First-principles data

* isolated S atom on a freestanding graphene monolayer with a single C vacancy defect: r2SCAN+rVV10 (remark: r2SCAN+rVV10 missed the one such barrier measured) transition-state energy for passing through, relative to an adatom on the pristine sheet -4.18 eV
* single In atom on free-standing monolayer 1H-WSe2 with one Se of the top layer substituted by O: rev-vdW-DF2 on r2SCAN+rVV10 geometries (remark: the same calculation in r2SCAN+rVV10 missed its lab check) energy of the most strongly bound site measured from the adatom state on the pristine sheet -0.22 eV
* C/h-BN (one atom on a free-standing monolayer with a single B vacancy): HSE06-D3(BJ) on r2SCAN+rVV10 geometries (remark: barely checked against measurements) deepest-site energy with respect to the adsorbed atom on the undefected layer -12.79 eV
* 1T-ZrS2 monolayer, free-standing, with one top-side S point vacancy and one Sb atom: HSE06+rVV10 on r2SCAN+rVV10 geometries (remark: the same calculation in r2SCAN+rVV10 missed its lab check; may not be converged) energy relative to an adatom on the pristine sheet at the transition state for passing through 1.01 eV